Within DFT-LDA, KCaClBr2 in Cmcm is found to have a CBM effective mass of 0.75 m0.
Within DFT (r2SCAN), Rb2SbTe4Y in P2/m (remark: doubtful) is found to have a CBM effective mass of 0.23 m0.
Al3GaMg2O8 in Cm was studied in WC, where its CBM effective mass equals 0.38 m0.
CsZnAs in P63/mmc was studied in DFT (r2SCAN) (remark: doubtful), where its CBM effective mass equals 0.09 m0.
Ba3Zn2O5 in Immm was studied in HISS, where its CBM effective mass equals 0.66 m0.
BaGa4O8Sr in F-43m was studied in r2SCAN+D4, where its CBM effective mass equals 0.30 m0.
beta-copper aluminum dioxide was studied in AM05, where its CBM effective mass equals 0.48 m0.
Within DFT-LDA, Ga2MgN4Sn in I-42m is found to have a CBM effective mass of 0.15 m0.